Compound & Symmetry & Method & Remark & Electrical resistivity due to phonon scattering at 673 K, current along a [μΩ-cm] & b-axis phonon-limited resistivity at 673 K [μΩ-cm] & ρ$_{c}$(673 K), phonon-limited [μΩ-cm] & ρ$_{ph}$,avg at 673 K (average over directions) [μΩ-cm] \\
\hline
orthorhombic PdLa & Cmcm, #63 & r2SCAN + Boltzmann transport & this method missed its lab check & 55.4 & 70.4 & 40.8 & 52.9 \\